crystal	symmetry	method	remark	magnetic moment [μB/atom]
Cd3BeSe4	P-43m	HSE06+D3	-	0.0
HfTi7V16O56	R-3	r²SCAN	-	0.0
ordered Hf1.5Zr0.5N	P6_3/mmc	r²SCAN	-	0.0
Li2CoTi4O4(PO4)4	P1	r2SCAN+U	the magnetic order is undecided	0.1
TiGe4O10	P-1	r²SCAN	-	0.0
Zr5N6	C2/m	r2SCAN+rVV10	-	0.0
Fe4Co	I4/mmm	r2SCAN+rVV10	-	2.5
Y4C7	P2_1/c	r²SCAN	-	0.0
Ta2Ir3B5	C2/m	r²SCAN	-	0.0
Ru4Rh3	P6_3/m	r²SCAN	-	0.0
La3FeO6	Cmc2_1	r2SCAN+U	-	0.5
K3AsS3	P213	r²SCAN	-	0.0
TlAlTe2	I4/mcm	r²SCAN	-	0.0
Zr4Ta2C5	R-3m	r²SCAN	-	0.0
InSbSe	Pnma	r²SCAN	-	0.0
La2Ni2Ir	Immm	r2SCAN+rVV10	-	0.0